DFT results

crystal	space group	case	theory	remark	result
AlN	P6₃mc	B4 structure, fully relaxed (pure) shear in the (101̄1)[1̄21̄0] system	PBEsol	-	true shear stress (at 21% shear strain) 19.1 GPa; true shear stress (at 23.6% shear strain) 19.6 GPa; true shear stress (at 24.5% shear strain) 19.6 GPa; true shear stress (at 26.2% shear strain) 19.0 GPa; true shear stress (at 28% shear strain) 16.8 GPa
TaN	P6̄m2	WC prototype, fully relaxed shear in the (0001)[11̄00] slip system	PBEsol	-	true shear stress (at 1.4% shear strain) 3.56 GPa; true shear stress (at 3.5% shear strain) 8.84 GPa; true shear stress (at 7% shear strain) 17.2 GPa; true shear stress (at 10.5% shear strain) 24.2 GPa; true shear stress (at 12.2% shear strain) 26.7 GPa; true shear stress (at 14% shear strain) 28.3 GPa
InP	F4̄3m	shear plane (111), shear direction [112̄], constant isotropic confining pressure 8 GPa, all other stresses relaxed, stress and strain zeroed after pressurization	r2SCAN	-	true shear stress (at 1.4% shear strain) 0.35 GPa; true shear stress (at 3.5% shear strain) 0.80 GPa; true shear stress (at 7% shear strain) 1.46 GPa; true shear stress (at 10.5% shear strain) 1.99 GPa; true shear stress (at 14% shear strain) 2.40 GPa; true shear stress (at 17.5% shear strain) 2.71 GPa
GaN	P6₃mc	B4 structure, fully relaxed (pure) shear in the (0001)[11̄00] system	r2SCAN	-	true shear stress (at 21% shear strain) 17.2 GPa; true shear stress (at 24.5% shear strain) 19.0 GPa; true shear stress (at 28% shear strain) 20.3 GPa; true shear stress (at 31.5% shear strain) 21.2 GPa; true shear stress (at 33.3% shear strain) 21.4 GPa; true shear stress (at 35% shear strain) 21.2 GPa
SiO2	P3121	α-quartz structure, in shear on (11-20) along [0001], other stresses relaxed	RPBE	the indices depend on the axes' setting, which may be turned 180° about c from the usual one	true shear stress (at 8.8% shear strain) 3.96 GPa; true shear stress (at 10.5% shear strain) 4.96 GPa; true shear stress (at 14% shear strain) 7.08 GPa; true shear stress (at 17.5% shear strain) 9.24 GPa; true shear stress (at 21% shear strain) 11.4 GPa; true shear stress (at 24.5% shear strain) 13.7 GPa
Si	Fd3̄m	ordered alloy with Ge on 1 of 8 Si sites, neutral Si₇Ge supercell, space group P4̄3m, (111)[112̄] shear, all other stress components relaxed	RPBE	-	true shear stress (at 21% shear strain) 6.98 GPa; true shear stress (at 24.5% shear strain) 7.24 GPa; true shear stress (at 28% shear strain) 7.33 GPa; true shear stress (at 31.5% shear strain) 7.44 GPa; true shear stress (at 35% shear strain) 7.22 GPa
Ge	Fd3̄m	constant hydrostatic P = −2 GPa, (111)[112̄] shear, other σij relaxed, stress and strain referenced to the state under P alone	RPBE	-	true shear stress (at 1.4% shear strain) 0.48 GPa; true shear stress (at 3.5% shear strain) 1.18 GPa; true shear stress (at 7% shear strain) 2.24 GPa; true shear stress (at 10.5% shear strain) 3.15 GPa; true shear stress (at 14% shear strain) 3.84 GPa; true shear stress (at 17.5% shear strain) 4.38 GPa
Nb	Im3̄m	sheared along [1̄1̄1] on (123), cell otherwise free to relax	PBEsol	-	true shear stress (at 1.4% shear strain) 0.47 GPa; true shear stress (at 2.4% shear strain) 0.66 GPa; true shear stress (at 3% shear strain) 0.70 GPa; true shear stress (at 3.5% shear strain) 0.74 GPa; true shear stress (at 7% shear strain) 2.19 GPa; true shear stress (at 10.5% shear strain) 3.99 GPa